* Pd4InGaAl4 in C2/m, P = 9 GPa: DFT-HSE06 DOS within ~0.2 eV of EF 0.205 states/eV per atom
* Cd2BeZnS2Se2 in Pm: r²SCAN+D3(BJ)-ATM orientationally averaged electronic relative permittivity εr,∞ 5.731, isotropically averaged refractive index n(λ → ∞) 2.394
* PdSbAs in Pmn21, +1.6% biaxial strain parallel to (001): DFT-PBEsol lowest optical phonon frequency at Γ (imaginary shown as negative) 78.25 cm⁻¹
* Ba2SrNP in P4/mmm: r²SCAN+SOC calculated bandgap energy 0.00 eV
* CdAg2SnTe4 in I-42m: DFT-HSE06 calculated bandgap energy 0.61 eV
* CaYPt2 in P4/mmm: r²SCAN+rVV10 formation enthalpy -1.13 eV per atom
* Co5Al4Ge in P4/mmm, -0.5% uniaxial strain along [001]: MACE-MPA-0 (machine-learned potential) V/N 11.6 Å^3/atom
* ScAl3AsS3 in Immm: DFT-HSE06 V/N 18.1 Å^3/atom
* KMg4Sb3 in R-3m, +1% biaxial strain in the (0001) plane: WC V/N 30.6 Å^3/atom
* W2TiS5Te in Cm: HSE06+D3(BJ) calculated bandgap energy 0.62 eV
* RuCo2NiSi8 in P4/mmm, (001)-plane biaxial strain: +3%, cell clamped out of plane: BLYP DOS within ~0.4 eV of EF 0.417 states/eV per atom
* HfIr2In in P4/mmm: PET-OMat-S (machine-learned potential) lowest optical phonon frequency at Γ (imaginary shown as negative) 90.61 cm⁻¹
* AlGa3As2Sb2 in C2: WC (remark: doubtful: it includes the strain energy of another functional's geometry) excess enthalpy over a mechanical mixture of I-42d Al2AsSb and I-42d Ga2AsSb 2.582 meV atom⁻¹
* BiTeF in P3m1: r²SCAN+D3(BJ) V/N 24.8 Å^3/atom
* MnCr2Se4 in P-1, -2% biaxial strain in the (001) plane: DFT-PBEsol magnetic moment per atom 0.00 μ_B/atom
* SrPd2P4 in I4/mmm: WC DOS within ~0.2 eV of EF 0.184 states/eV per atom